DFT results

compound  case  theory  remark  CBM depth below vacuum [eV]
GeS  sheet, in-plane strain: +1.5%, biaxial  DFT (PBEsol)  -  3.43
BiSb5Se3Te6  sheet  revPBE+D3(BJ)  -  4.21
OSb2Te2  sheet, in-plane strain: +1.5%, biaxial  DFT (PBE)  -  3.69
Cl4MgZn  sheet  DFT (PBE)  -  3.31
Bi2Te3  sheet, in-plane strain: +0.75%, biaxial  r2SCAN meta-GGA  -  4.51
SSn  sheet  HSE06@PBE  -  2.95
SSe3Zr2  sheet  PBE0@PBE  -  4.50
AsI3  sheet, in-plane strain: +2%, biaxial  r2SCAN meta-GGA  -  4.15
As2Bi2SeTe5  sheet  HSE06 hybrid DFT  doubtful  4.16
AgBiClP  sheet, in-plane strain: -1%, biaxial  HSEsol  doubtful  3.59
As2SeTe2  sheet  DFT (PBE)  -  3.82
BiSbSe2Te  sheet  MS2  doubtful  4.29
Ge2SeTe  sheet, in-plane uniaxial ε = -2%, ⊥ shortest lattice translation  PBE0@PBE  -  3.16
Mo2S3Se  sheet  vdW-DF-cx  doubtful  4.35
Hf2S2SeTe  sheet, in-plane strain: +2.4%, biaxial  r2SCAN meta-GGA  doubtful  4.71
BiGeSbTe4  sheet, in-plane strain: -2%, biaxial  r²SCAN+rVV10  doubtful  4.00
Ge2SSe  sheet  r²SCAN+rVV10  -  3.20
W3S4Se2  sheet  HSE06 hybrid DFT  -  3.42
S4SnZr  sheet  RPBE  -  6.32
OPb  sheet, in-plane strain: -2%, biaxial  HSE06@PBE  -  1.78
Cl2Zn  sheet  PBE+U  -  3.42
WMoS2Te2  sheet  r2SCAN meta-GGA  doubtful  3.20
PtSe2  sheet  HSE06 hybrid DFT  -  4.18
Sn2S3Se  sheet  DFT (PBEsol)  doubtful  5.19
HfZrSe4  sheet, +0.8% biaxial strain in its plane  DFT (PBEsol)  -  5.11
InTe  sheet  DFT (PBEsol)  -  3.81
O2PbSn  sheet, uniaxial strain εxx = +1.5%, x ∥ shortest lattice vector  r2SCAN meta-GGA  doubtful  3.11
Se2Sn  sheet  r2SCAN meta-GGA  -  5.19
As2S2Se  sheet, in-plane strain: +2%, biaxial  RPBE  -  3.67
In2TeSe  sheet, +2% uniaxial strain in its plane, at right angles to a shortest lattice vector, other dimensions held  r2SCAN meta-GGA  doubtful  4.19
BiSbTe3  sheet  r2SCAN meta-GGA  -  4.36
BiSbSe3  sheet, -1.2% biaxial strain in its plane  DFT (PBEsol)  -  5.02